Calculated properties

r2SCAN+rVV10 gives a WTe2/Mo0.25W0.75S2 heterobilayer a binding energy E_b of 17.7 meV/Å^2, an interlayer distance of 3.66 Å and an interface dipole potential step of -0.0887 eV.
r2SCAN+rVV10 predicts that a SnO/MgAl2S4 heterobilayer has a binding energy E_b of 10.2 meV/Å^2, an interlayer distance of 3.91 Å and an interface dipole potential step of 0.0901 eV.
r2SCAN+rVV10 gives a WTeS/PtTeSe heterobilayer a binding energy E_b of 16.3 meV/Å^2, an interlayer distance of 3.29 Å and an interface dipole potential step of -0.0228 eV.
r2SCAN+rVV10 predicts that a BiBrTe/PtSe2 heterobilayer has a binding energy E_b of 13.1 meV/Å^2, an interlayer distance of 3.55 Å and an interface dipole potential step of -0.116 eV.
r2SCAN+rVV10 predicts that a ZrNI/In2Se3-up heterobilayer (remark: unreliable, as it has next to no gap) has a binding energy E_b of 14.2 meV/Å^2 and an interlayer distance of 3.64 Å.
r2SCAN+rVV10 predicts that a WSi2N4/MoTeS heterobilayer has a binding energy E_b of 19.7 meV/Å^2, an interlayer distance of 3.30 Å and an interface dipole potential step of -0.124 eV.
r2SCAN+rVV10 gives a Mo0.25W0.75Se2/WSSe heterobilayer a binding energy E_b of 17.7 meV/Å^2, an interlayer distance of 3.53 Å and an interface dipole potential step of 0.0284 eV.
r2SCAN+rVV10 predicts that a BiOCl/SnSe2 heterobilayer has a binding energy E_b of 11.7 meV/Å^2, an interlayer distance of 3.38 Å and an interface dipole potential step of -0.0469 eV.
r2SCAN+rVV10 predicts that a phosphorene/SnS2 heterobilayer (remark: unreliable, as it has next to no gap) has a binding energy E_b of 15.6 meV/Å^2, an interlayer distance of 3.41 Å and an interface dipole potential step of -0.113 eV.
r2SCAN+rVV10 predicts that a GaGeTe/WTe2 heterobilayer has a binding energy E_b of 14.7 meV/Å^2, an interlayer distance of 3.92 Å and an interface dipole potential step of 0.00891 eV.
r2SCAN+rVV10 gives an InOBr/MoSi2N4 heterobilayer a binding energy E_b of 13.8 meV/Å^2, an interlayer distance of 3.37 Å and an interface dipole potential step of 0.0435 eV.
r2SCAN+rVV10 predicts that a phosphorene/GaTe heterobilayer has a binding energy E_b of 15.4 meV/Å^2, an interlayer distance of 3.65 Å and an interface dipole potential step of 0.129 eV.
r2SCAN+rVV10 predicts that a HfSe3/HfS2 heterobilayer has a binding energy E_b of 15.2 meV/Å^2, an interlayer distance of 3.43 Å and an interface dipole potential step of -0.112 eV.
r2SCAN+rVV10 gives a SnSb2Te4/SnS2 heterobilayer (remark: unreliable, as it has next to no gap) a binding energy E_b of 13.8 meV/Å^2 and an interlayer distance of 3.48 Å.
r2SCAN+rVV10 predicts that SnS on In2Se3-tet has a binding energy E_b of 15.0 meV/Å^2, an interlayer distance of 3.42 Å and an interface dipole potential step of 0.00468 eV.
r2SCAN+rVV10 gives a WTeSe/HfSeS heterobilayer a binding energy E_b of 15.5 meV/Å^2, an interlayer distance of 3.41 Å and an interface dipole potential step of -0.0467 eV.
r2SCAN+rVV10 predicts that an InOBr/SnS heterobilayer has a binding energy E_b of 11.9 meV/Å^2, an interlayer distance of 3.46 Å and an interface dipole potential step of 0.0394 eV.
r2SCAN+rVV10 predicts that ZrSe2 on Mo0.5W0.5Se2 has a binding energy E_b of 15.8 meV/Å^2, an interlayer distance of 3.45 Å and an interface dipole potential step of 0.0961 eV.
r2SCAN+rVV10 gives HfSeS on MoO3 (remark: unreliable, as it has next to no gap) a binding energy E_b of 10.2 meV/Å^2, an interlayer distance of 2.97 Å and an interface dipole potential step of -0.945 eV.
r2SCAN+rVV10 gives a PbO/HgI2 heterobilayer a binding energy E_b of 8.57 meV/Å^2, an interlayer distance of 3.73 Å and an interface dipole potential step of -0.235 eV.
r2SCAN+rVV10 predicts that a MoTe2/MoSeS heterobilayer has a binding energy E_b of 17.4 meV/Å^2, an interlayer distance of 3.62 Å and an interface dipole potential step of -0.127 eV.
r2SCAN+rVV10 gives WSSe on WSeS a binding energy E_b of 17.8 meV/Å^2, an interlayer distance of 3.51 Å and an interface dipole potential step of -0.0506 eV.
r2SCAN+rVV10 predicts that YOBr on GeI2 has a binding energy E_b of 9.88 meV/Å^2, an interlayer distance of 3.67 Å and an interface dipole potential step of -0.0264 eV.
r2SCAN+rVV10 gives ZrSSe on MoSTe (remark: unreliable, as it has next to no gap) a binding energy E_b of 16.5 meV/Å^2, an interlayer distance of 3.68 Å and an interface dipole potential step of 0.570 eV.
r2SCAN+rVV10 predicts that a CdPSe3/SnSe2 heterobilayer has a binding energy E_b of 12.3 meV/Å^2, an interlayer distance of 3.55 Å and an interface dipole potential step of -0.0411 eV.
r2SCAN+rVV10 predicts that a WTe2/PtTeS heterobilayer (remark: unreliable, as it has next to no gap) has a binding energy E_b of 17.4 meV/Å^2, an interlayer distance of 3.46 Å and an interface dipole potential step of -0.539 eV.
r2SCAN+rVV10 predicts that a Mo0.25W0.75Se2/WTe2 heterobilayer has a binding energy E_b of 17.4 meV/Å^2, an interlayer distance of 3.72 Å and an interface dipole potential step of 0.0318 eV.
r2SCAN+rVV10 predicts that a ZrSeS/HfNCl heterobilayer has a binding energy E_b of 12.9 meV/Å^2, an interlayer distance of 3.34 Å and an interface dipole potential step of 0.0747 eV.
r2SCAN+rVV10 gives a HfSeS/Mo0.25W0.75Te2 heterobilayer (remark: unreliable, as it has next to no gap) a binding energy E_b of 15.5 meV/Å^2, an interlayer distance of 3.60 Å and an interface dipole potential step of 0.124 eV.
r2SCAN+rVV10 predicts that a Bi2Te3/Bi2Se3 heterobilayer has a binding energy E_b of 14.3 meV/Å^2, an interlayer distance of 3.40 Å and an interface dipole potential step of -0.147 eV.
r2SCAN+rVV10 gives a TeO2/InSe heterobilayer a binding energy E_b of 13.1 meV/Å^2, an interlayer distance of 3.13 Å and an interface dipole potential step of -0.0390 eV.
r2SCAN+rVV10 gives BiBrTe on ZrS3 a binding energy E_b of 13.8 meV/Å^2, an interlayer distance of 3.56 Å and an interface dipole potential step of 0.00517 eV.